Calculated properties

L21 AlCo$_2$Zr; PBEsol; enthalpy of formation -0.55 eV atom⁻¹
trigonal Sn$_3$TaTe$_8$ in P$\bar{3}$m1; r2SCAN+D3(BJ); mean atomic volume 31.4 A^3/atom
hexagonal AuCoO$_2$ in P6$_3$/mmc, -1.5% strain applied along the [0001] axis; PET-OMat-S (machine-learned potential); mean atomic volume 11.1 A^3/atom
W5Ge3 in I4/mcm; PBEsol; calculated electronic band gap 0.00 eV
tetragonal Sb in P4/mmm; HSE06; calculated electronic band gap 0.00 eV [measured: Sb (amorphous): band gap 0.1 eV]
LiMnAu2 in Fm-3m, spins parallel; WC; magnetic moment per atom 1.07 μB per atom
orthorhombic Fe$_7$Ni in Pmmm, -2.25% isotropic strain within the (001) plane; MACE-MPA-0 (machine-learned potential); strain energy per atom 14.65 meV per atom; average in-plane stress (tensile positive) -9.118 GPa
orthorhombic AlMn$_4$Ni$_3$ in Immm; PBEsol (remark: doubtful); magnetic moment per atom 0.20 μB per atom
orthorhombic MoS$_3$ in Pnma; non-SCC DFTB+LJ (tight binding) (remark: doubtful); direction-averaged hole mass m$_h$ (harmonic mean) 1.746 mₑ
gamma′-Ni3Al in Pm-3m, -0.8% uniaxial strain along [111]; PBEsol; magnetic moment per atom 0.17 μB per atom [measured: unstrained Ni3Al (Pm-3m): saturation moment per atom 0.0563 μB (magnetization measurement)]
tetragonal Fe$_3$MnNi$_3$Pt in P$\bar{4}$m2; PBEsol+DMFT; calculated electronic band gap 0.00 eV
trigonal PbS$_2$Se$_2$W in P$\bar{3}$m1, at the lattice parameters of SnWS$_2$Se$_2$; HSE06; DOS near E$_F$ (about ±0.2 eV) 0.243 states/eV per atom